First-principles data

Formula & Symmetry & Functional & Result \\
\hline
IrPd2Zn8 & Immm & DFT-r2SCAN & elastic constant (C11) 202 GPa; elastic constant (C12) 100 GPa; elastic constant (C13) 131 GPa; elastic constant (C22) 175 GPa; elastic constant (C23) 114 GPa; elastic constant (C33) 152 GPa \\
Ba2RhIrGe2 & P-4m2 & r2SCAN+rVV10 & electrons per atom (filled shells, Ge 4s) 1.6; band centre from the Fermi level (filled shells, Ge 4s) -8.88 eV; electrons per atom (filled shells, Ge 4p) 3.2; band centre from the Fermi level (filled shells, Ge 4p) -3.21 eV \\
TiZnBi & I4/mmm & DFT-r2SCAN & log moment slope with log volume 6.42; hydrostatic bulk modulus 69.7 GPa \\
Ti$_4$VFe & C2/m, #12 & DFT-r2SCAN & electrons per atom (filled shells, Ti 3d) 3.0; band centre from the Fermi level (filled shells, Ti 3d) -1.45 eV; electrons per atom (filled shells, V 3d) 3.9; band centre from the Fermi level (filled shells, V 3d) -1.39 eV; electrons per atom (filled shells, Fe 3d) 6.9; band centre from the Fermi level (filled shells, Fe 3d) -2.00 eV \\
MgPdPt$_2$O$_6$ & Cmmm, #65 & r2SCAN + spin-orbit coupling & r2SCAN gap with the coupling 0.99 eV \\
Hf$_2$Pt$_9$Zn & P4/mmm, #123 & DFT-r2SCAN & nearest neighbours (Pt–Pt) 2.77 Å; nearest neighbours (Pt–Zn) 2.77 Å; nearest neighbours (Hf–Pt) 2.78 Å \\
CaMgAsBr & R-3m, #166 & r2SCAN+rVV10 & elastic constant (C11) 78.6 GPa; elastic constant (C12) 26.2 GPa; elastic constant (C13) 13.7 GPa; elastic constant (C33) 32.5 GPa; elastic constant (C44) 12.4 GPa; elastic constant (C14) -0.8 GPa \\
Bi2InO5 & Pnma & DFT-r2SCAN & mean Bader charge (Bi) 2.08 e; mean Bader charge (In) 1.94 e; mean Bader charge (O) -1.22 e \\